{"formula": "Nb3Te", "sg": "Pm-3n", "xc": "HSE06", "formation energy [eV per atom]": -0.32}
{"formula": "V6InSb", "sg": "Pm-3, #200", "xc": "WC", "remark": "doubtful: it includes the strain energy of another functional's geometry", "formation energy [eV per atom]": -0.02}